Computed values

DFT-r2SCAN predicts that Cd2Al2O5 (space group Ima2) (remark: without LO-TO splitting) has a highest optical phonon frequency at Γ of 822 cm^-1.